Formula	Symmetry	System	Functional	Computed Eg [eV]	expt.
CuCd5	Pmmm, #47	-	SCAN+rVV10	0.00	-
Ta2LaKO6	Fm-3m, #225	-	optB88-vdW	0.00	-
Al6Cu2CoAg	P3m1, #156	-	DFT (PBEsol)	0.00	-
Pd2Si	P63/mmc	at 20 GPa	TPSS	0.00	Pd2Si (P-62m) at ambient pressure: band gap = 0 eV (a metal, no gap)
Ba2PdS	Imma	-	HSE06 hybrid DFT	0.53	-
2H-barium nickel trioxide	-	under biaxial strain of -2% in the (0001) plane	M06-SX	3.65	-
Al5NAs2Sb2	Cm, #8	0.5 GPa	r2SCAN meta-GGA	0.00	-
Cs2NiBr5	P4/mmm	-	HSE06 hybrid DFT	1.10	-